First-principles data

crystal, case, theory, remark, adsorption energy (negative if bound) [eV]
MoOCl4 on α-cristobalite SiO2(101) with 4.9 single silanols per nm², "not dissociated, surface concentration 0.61E14 cm-2", CCSD(T)-corrected RPA+rSE//r2SCAN+rVV10, not checked against measurements, -0.90